First-principles data

PBE+U gives trigonal Cu2GaAlO4 (P-3m1, #164) a calculated smallest valence-to-conduction band gap at the same k-point of 2.852 eV.

DFT (PBE) gives EuSnN2 (P3m1) (-0.8% biaxial strain in the (0001) plane) an average electron speed at the Fermi level of 0.858 10⁵ m/s, a largest single-site spin moment (m_max) of 6.346 μ_B, a strain energy per atom of 0.868 meV per atom and an average in-plane stress (tensile positive) of -0.817 GPa.